Computed values

According to DFT (r2SCAN), an O atom (neighbours Ga at 1.82 Å (which has 5 O), Ga at 1.90 Å (5 O), In at 2.14 Å (4 O); 3.18 Å from the defect) at an O vacancy holding one H (charge 0; as H on metal; the missing O was bonded to 1 In and 3 Ga; nearest metals Ga at 1.4 Å, Ga at 2.2 Å, In at 2.3 Å, Ga at 2.7 Å and Ga at 3.3 Å) in amorphous In-Ga oxide (In:Ga = 1:2) (remark: not checked against measurements; a learned potential made the glass; it may ionize in a larger cell; this form is never the stable one in HSE06) has an isotropic ¹⁷O hyperfine coupling of -90.0 MHz, a principal ¹⁷O hyperfine value (smallest in size) of -79.0 MHz, a principal ¹⁷O hyperfine value (middle in size) of -79.0 MHz and a principal ¹⁷O hyperfine value (largest in size) of -110 MHz. According to LAK on r²SCAN geometries, an O atom (neighbours Ga at 2.03 Å (which has 4 O), Zn at 2.03 Å (4 O), In at 2.13 Å (4 O), In at 2.20 Å (6 O); 2.61 Å from the defect) at an O vacancy with one H 3.1 Å away (charge 0; as H on metal; the missing O was bonded to 2 In and 2 Ga; the metals nearest to the vacant site are Zn at 2.2 Å, In at 2.2 Å, In at 2.3 Å, In at 2.5 Å and Ga at 3.6 Å) in amorphous In-Ga-Zn-O (In:Ga:Zn = 3:2:1) (remark: not checked against measurements; a learned potential made the glass; it may ionize in a larger cell; this form is never the stable one in HSE06) has an isotropic ¹⁷O hyperfine coupling of -53.5 MHz, a principal ¹⁷O hyperfine value (smallest in size) of -44.8 MHz, a principal ¹⁷O hyperfine value (middle in size) of -45.0 MHz and a principal ¹⁷O hyperfine value (largest in size) of -70.7 MHz. At the LAK on r²SCAN geometries level, an O atom (neighbours Ga at 1.89 Å (which has 3 O), Ga at 1.98 Å (5 O), Zn at 2.04 Å (4 O), Zn at 2.24 Å (5 O); 3.48 Å from the defect) at an O vacancy holding one H (charge 0; as H on metal; the missing O was bonded to 2 In, 1 Ga and 1 Zn; nearest metals In at 2.0 Å, Zn at 2.2 Å, Ga at 2.4 Å, In at 2.9 Å and Ga at 3.5 Å) in amorphous In-Ga-Zn-O (In:Ga:Zn = 2:3:1) (remark: not checked against measurements; a learned potential made the glass; it may ionize in a larger cell; this form is never the stable one in HSE06) shows an isotropic ¹⁷O hyperfine coupling of -69.0 MHz, a principal ¹⁷O hyperfine value (smallest in size) of -50.0 MHz, a principal ¹⁷O hyperfine value (middle in size) of -50.0 MHz and a principal ¹⁷O hyperfine value (largest in size) of -107 MHz.